Computed values

Formula & Space group & System & Functional & Heat of formation [eV/atom] \\
\hline
ScAl(OH)$_6$ & R$\bar{3}$ & - & r²SCAN+rVV10 & -2.01 \\
ScSCl & F-43m & no spin & r²SCAN+rVV10 & -2.29 \\